First-principles data

Q: What does ωB97M-V/SMD//B3LYP-D4 give for the aqueous cleavage of the In-O bond of In(OH)F(H2O)-OIn(OH)2(H2O) (a cluster model of In2O3) by water (3 further explicit waters, in pure water, hydrolysis) (remark: this method missed its lab check; the metal has fewer neighbors than in many solids, so may react far more easily than its film; the metal may hold too few waters; ωB97M-V's barriers on metals are below measured ones; forms with a further bridge, which can be much lower, were left out)?
A: The gas-phase electronic contribution to ΔG‡ at 25 °C is 10.0 kJ/mol, the continuum solvation component of the Gibbs free energy barrier at 25 °C is 32.6 kJ/mol, the ΔZPE term of the free-energy barrier ΔG‡ at 25 °C is 2.1 kJ/mol, the thermal enthalpy correction to ΔG‡ (excluding ZPE) at 25 °C is -2.8 kJ/mol and the -TΔS term in the Gibbs free energy barrier at 25 °C is 4.4 kJ/mol.

Q: What does r2SCAN ΔSCF on r2SCAN+rVV10 geometries give for a Br atom (in Br3Hf; bonded to Hf; one of 2 alike) of reacted HfBr4 (split into Br3Hf (on O and Si) and Br (on Si)) on surface of dried amorphous SiO2, with exposed Si atoms under strain and 1.4 free OH per square nanometre (0.69 nm⁻² coverage) (remark: not checked against measurements; one small patch, and a learned potential made the glass; the surface is metastable, as it has a lower form; other products may be lower)?
A: The Br 3d5/2 BE shift (reference: Br attached to Hf in HfBr4 vapor) is -1.69 eV, the initial-state component of the Br 3d5/2 binding energy shift with respect to Br bound to Hf in gaseous HfBr4 is -0.96 eV and the final-state effect on the Br 3d5/2 core-electron binding energy shift from Br bonded to Hf in gaseous HfBr4 is -0.73 eV.

Q: What does r2SCAN+rVV10 give for a surface Ru atom (bonded to 6 Al and 4 Ru, and to O of the adsorbate; 0.1 Å above the adsorbate-free surface's top heavy atom) beside intact adsorbed MeOH on bare RuAl(110) surface (1.00 nm⁻² coverage)?
A: The smallest bond length d(Ru–Al) is 2.58 Å, the maximum Ru–Al bond length is 2.64 Å, the min. Ru-Ru bond distance is 3.00 Å, the max. Ru-Ru bond distance is 3.04 Å and the interatomic distance of the Ru-O bond (substrate to adsorbate) is 2.26 Å.

Q: What does CCSD(T)//PBE0-D3(BJ) give for the gas-phase reaction Rh(hfac)(chd) + NH3 → Rh(NH2)(chd) + Hhfac (chd: 1,3-cyclohexadiene, hfac: hexafluoroacetylacetonato) (remark: not checked against measurements)?
A: The 298 K reaction enthalpy is 162.9 kJ/mol.

Task: estimate the ωB97M-V//ωB97X-D3(BJ) result for the gas-phase dissociative electron attachment e⁻ + Cu(acac)(CO) → Cu(CO)⁻ (as loosely held pieces) + acac (acac: acetylacetonato) (remark: not checked against measurements; a ground state's spin is unsure).
Answer: 0 K thermochemical threshold energy 3.66 eV

Task: estimate the DLPNO-CCSD(T)/CBS//B3LYP-D4 plus ωB97M-V/SMD solvation result for the reaction of F⁻(aq) with the low-k SiOCH model cluster SiF3-CH3 that breaks the Si–C bond (extra explicit waters: 2, etchant: 1 M, mechanism: associative, path: alternative to the lowest found) (remark: this method missed its lab check; rough, as a constrained structure stands in for a saddle).
Answer: Gibbs free energy barrier at 25 °C (largest rise from the reactants or any preceding minimum) 139.5 kJ/mol

Task: estimate the r2SCAN-D4//ωB97X-D3(BJ) result for the gas-phase dissociative ionization e⁻ + B(O)Me → BO⁺ + CH3 + 2 e⁻ (remark: not checked against measurements).
Answer: 0 K thermochemical threshold energy 17.88 eV

Task: estimate the LAK + Boltzmann transport with a constant relaxation time result for hexagonal YPt2B (P6222) (at the r2SCAN equilibrium geometry) (remark: the same calculation in r2SCAN missed its lab check on Hall coefficients for a constant mean free path; the mean Hall coefficient's sign depends on the scattering that is assumed).
Answer: 295 K ordinary Hall coeff. (low field, B along a, − for electrons, + for holes) -33.9 ×10⁻¹⁰ m³/C, low-field ordinary Hall coefficient RH at 295 K for B ∥ c -49.1 ×10⁻¹⁰ m³/C and low-field ordinary Hall constant at 295 K, averaged over field directions (positive if hole-like) -39.0 ×10⁻¹⁰ m³/C

Task: estimate the r²SCAN result for germanium-doped Hf0.5Zr0.5O2, orthorhombic, space group Pbcn (No. 60), 37.5% cation-site doping (fully relaxed Ge12Hf10Zr10O64 supercell, one special quasi-random structure) (remark: not checked against measurements).
Answer: short lattice constant of the pseudocubic cell 4.825 Å, intermediate pseudocubic lattice parameter 4.987 Å and longest pseudocubic lattice parameter 5.420 Å

Q: What does r2SCAN-D4/SMD//B3LYP-D4 with no outer waters give for the reaction of [Ga(H2O)6]³⁺ with C3H6NO2⁻ in water to give [Ga(C3H7NO2)(OH)(H2O)4]²⁺ and H2O (ligand, in any protonation state: β-alaninate) (remark: the same calculation in ωB97M-V/SMD missed its lab check; the method's mean absolute error on like measurements is 8.8 log units)?
A: The common logarithm of the equilibrium binding constant at 25 °C is 24.2.

Q: What does HSE06//r2SCAN+rVV10 give for the reaction HBr(g) → HBr(surface, split or whole) on initially bare wurtzite ZnO(10-10), after adsorbing 3.0 HBr per nm² (1.34 nm² cell) (remark: not checked against measurements)?
A: The mean reaction energy between zero coverage and this coverage is -2.32 eV and the mean energy of reaction for raising the coverage from 1.5 per nm² to this value is -2.30 eV.

Task: estimate the r²SCAN result for a Zn atom (bonded to 4 O; 3.57 Å from the defect) at interstitial H (charge -1; as H on metal; nearest metals Zn at 1.6 Å, Zn at 1.7 Å, Zn at 2.9 Å, Ga at 3.0 Å and Zn at 3.2 Å) in amorphous Ga-Zn mixed oxide with a molar Ga-to-Zn ratio of 1:2 (remark: such values missed their lab check; a learned potential made the glass; usually not the lowest form at this charge).
Answer: electric quadrupole interaction constant C_Q(⁶⁷Zn) 27.1 MHz and asymmetry parameter η of the electric field gradient tensor 0.72

Q: What does r2SCAN+rVV10 give for polar orthorhombic HfO2 with Si substituting for 6.25% of the cations (in-plane lattice fixed to the polar phase's (111) plane at +2% biaxial strain, most stable orientation of this phase, one Hf30Si2O64 special quasirandom structure) (remark: the best-oriented polar phase is strongly distorted)?
A: The volume per cation is 33.62 Å³ and the in-plane film stress, averaged over the two in-plane directions (tensile > 0) is 4.0 GPa.

Task: estimate the B2GP-PLYP-D3(BJ)//ωB97X-D3(BJ) result for the gas-phase dissociative electron attachment e⁻ + Si(OH)2(OEt) → Si(OH)2 + OEt⁻ (remark: not checked against measurements).
Answer: 0 K thermochemical threshold energy 1.27 eV

Q: What does PBEsol give for the band of the bend of SiH bonded to two Cl and Si (the higher in wavenumber of 2 such; one mode per cell) at the reacting site after the step SiH2Cl2(g) → SiHCl2* + H* (at the two atoms of one dimer (bare Si and bare Si)) on clean Si0.25Ge0.75(001)-2×1 (in-plane cell area of 2.5 nm²) (remark: the product may have lower forms)?
A: The ν̃_harm is 736 1/cm.

Q: What does r2SCAN+rVV10 give for zb-AlN:Ga with Ga on 33.3% of cation sites (fully relaxed Al32Ga16N48 supercell, one special quasi-random structure) (remark: not checked against measurements)?
A: The energy relative to the wurtzite phase is 30.2 meV per formula unit.